Simulation summary

formula  space group  case  functional  isotropic hyperfine coupling constant for ⁹Be [MHz]  ⁹Be dipolar HFC constant A_dip (A∥ = A_iso + 2A_dip) [MHz]  ⁹Be quadrupole coupling constant [MHz]  EFG asymmetry parameter η  net spin within the atom's Voronoi cell [electrons]  PAW-sphere s spin population of the atom [electrons]
4H-SiC  P63mc  Be on Si's site next to interstitial H, 4H polytype, charge 0, spin 1/2, on the quasi-cubic site of Si, about C1 symmetry, nucleus: Be with 1 H at 1.65 Å and 3 C at 1.74 to 1.93 Å, part of the defect, 1.93 Å from the atom with the most spin  HSE06  5.57  -1.78  1.96  0.81  0.050  -0.003